Calculated properties

transition-state theory on ωB97M-V//r²SCAN+rVV10 gives the reaction SiHCl3(g) + H* → SiHCl2* + HCl(g) (exchange with a surface group; the two bonds swap partners) at a surface Si atom that is rebonded to a step on H-covered Si(001)-2×1 with rebonded SB steps (periodic surface cell, 4.73 nm²) (remark: not checked against measurements) a log k (base 10, s⁻¹) referenced to the adsorbed state, T = 800 °C of 3.3 and a log k (base 10, s⁻¹) referenced to the adsorbed state, T = 1000 °C of 4.9. transition-state theory on r²SCAN+rVV10 predicts that the etch step (*O)3Si(OH) + HF(g) → (*O)2SiF(OH) + *OH (HF breaking the Si-O back bond) on amorphous SiO₂ surface with 1.4 free OH/nm² (Si center with Si-O distances of 1.62, 1.64, 1.64 and 1.66 Å before reaction, 1.64 Å bond cleaved, 1.45 nm² simulation cell) (remark: this method missed its lab check on barriers; a lower adsorbed state, with the proton already passed, may exist; one patch of a glass that a learned potential made; one site of one small amorphous model; the surface is metastable, as it has a lower form) has a decadic logarithm of the barrier-crossing rate constant in s⁻¹ from the adsorbed state at 25 °C of -4.8, a decadic logarithm of the barrier-crossing rate constant in s⁻¹ from the adsorbed state at 250 °C of 2.3 and a decadic logarithm of the barrier-crossing rate constant in s⁻¹ from the adsorbed state at 600 °C of 6.1. transition-state theory on ωB97M-V//r²SCAN+rVV10 gives the reaction SiH3CH3(g) → SiH2CH3* + H* (dissociative adsorption; SiH2CH3 goes to the Ge atom and H to the Si atom) at the two atoms of one dimer (bare Si and bare Ge) on H/Si(001)-(2×1), H-covered everywhere but the reaction site (periodic surface cell, 2.36 nm²) (remark: r2SCAN+rVV10 missed its lab check on barriers) a log k (base 10, s⁻¹) referenced to the adsorbed state, T = 800 °C of 9.8 and a log k (base 10, s⁻¹) referenced to the adsorbed state, T = 1000 °C of 10.1.